First-principles data

formula & symmetry & case & theory & computed direct band gap [eV] \\
\hline
F1 La1 O3 Se1 & P2₁/m & (001) surface, 6.7 Å thick layer & HISS & 6.696 \\